Calculated properties

Nb(CH₃)₃Cl₂* → Nb(CH₃)₃Cl* + Cl* on the Si-terminated NbSi₂(101̄2) surface / r²SCAN+rVV10//rev-vdW-DF2 (remark: this method puts whole depositions too far uphill) / reaction energy with each species adsorbed separately -0.80 eV
elementary step CCHCH₂CCCH₂CHC* + O* → CCHCH₂CCCHCHC* + OH* on Rh(211) / RPBE//rev-vdW-DF2 (remark: not checked against measurements) / reaction energy with each species adsorbed separately -0.66 eV
clean (0001) facet of Ru, reaction [C5H6O2]H* + Ta(NMe2)5 → [C5H6O2]Ta(NMe2)4* + HNMe2 (Ta(NMe2)5 = pentakis(dimethylamido)tantalum) at a full inhibitor layer of acetylacetone (enol) (bound by Hacac → C5H7O2* + ½ H2; 2.5 per nm²), 1.57 nm² of surface per supercell / rev-vdW-DF2//r²SCAN+rVV10 (remark: not checked against measurements) / reaction energy from the separated reactants to the adsorbed products -1.01 eV / ΔE, separated reactants → separated products -0.46 eV
amidinate ligand loss from Al(CH₃CH(CH₂)CH₃)2(Me-amd)* to give Al(CH₃CH(CH₂)CH₃)2* and Me-amd* on Al/Sc-terminated Al₃Sc(111), Me-amd: N,N'-dimethylacetamidinate / rev-vdW-DF2 (remark: this method puts whole depositions too far uphill) / reaction energy with each species adsorbed separately -0.39 eV